Computed values

When rhombohedral LaPdCuZn intermetallic (R3m) is calculated with PET-OMat-S (machine-learned potential) (remark: without LO-TO splitting), the highest zone-center phonon frequency is 192 cm-1.
We ran GGA-PBEsol on monoclinic AuRb4I2Cl (P2/m) and found that its shear modulus (Hill average) is 5.85 GPa, its Young's modulus (Hill average) is 15.09 GPa, its Poisson's ratio (Hill average) is 0.290, its longitudinal speed of sound in a polycrystal is 2.221 km/s and its transverse speed of sound in a polycrystal is 1.208 km/s.
We ran LDA (VWN) on cubic W3Rh intermetallic (Pm-3n) and found that its calculated band gap is 0.0 eV.
When tetragonal strontium tin sulfide (SrSnS2) (P4/mmm) (on the lattice of CaSnS2) is calculated with GGA-PBEsol (remark: without LO-TO splitting), the highest zone-center phonon frequency is 282 cm-1.